Calculated properties

Compound & System & Method & Remark & Result \\
\hline
amorphous HfO2 surface with an OH density of 6.7 nm⁻² & (cyclopentadienyl)tris(dimethylamido)hafnium adsorbed on a full inhibitor layer of 1-octanethiol (bound by OctSH + OH* → C8H17S* + H2O; 4.2 per nm²), 1.19 nm² cell, gas at 10 Pa & transition-state theory on HSE06-D3(BJ)//r²SCAN+rVV10 & not checked against measurements; one patch of a glass that a learned potential made; with estimated vibrations & log10 of the equilibrium fractional coverage by the intact molecule at 250 °C, ignoring reactions -9.7 \\
clean W(110) surface & (tert-butylimido)tris(dimethylamido)tantalum adsorbed on a full inhibitor layer of aniline (bound by aniline → C6H6N* + ½ H2; 2.7 per nm²), less one molecule per cell,, 1.48 nm² cell, gas at 10 Pa & transition-state theory on r²SCAN+rVV10 & not checked against measurements; its electronic state is in doubt; with estimated vibrations & log10 of the equilibrium fractional coverage by the intact molecule at 250 °C, ignoring reactions -5.2 \\
clean TiN(100) surface & Si2Cl6 adsorbed on a full inhibitor layer of aniline (bound by aniline → C6H6N* + ½ H2; 4.5 per nm²), less one molecule per cell,, 1.78 nm² cell, gas at 10 Pa & transition-state theory on rev-vdW-DF2//r²SCAN+rVV10 & not checked against measurements; it binds more strongly between the inhibitors; rates may be too high at low temperature; with estimated vibrations & log10 of the equilibrium fractional coverage by the intact molecule at 400 °C, ignoring reactions -10.2 \\
bare Ru(0001) & HfCl4 adsorbed on a full inhibitor layer of 1-octanethiol (bound by OctSH → C8H17S* + ½ H2; 5.7 per nm²), 1.57 nm² cell, gas at 10 Pa & transition-state theory on rev-vdW-DF2//r²SCAN+rVV10 & not checked against measurements; with estimated vibrations & log10 of the equilibrium fractional coverage by the intact molecule at 250 °C, ignoring reactions -10.9 \\
amorphous SiO2 surface with an OH density of 4.1 nm⁻² & bis(1-dimethylamino-2-propoxo)copper adsorbed, 1.45 nm² cell, gas at 10 Pa & transition-state theory on HSE06-D3(BJ)//r²SCAN+rVV10 & not checked against measurements; one patch of a glass that a learned potential made; the slab has a lower form & log10 of the equilibrium fractional coverage by the intact molecule at 250 °C, ignoring reactions 0.0 \\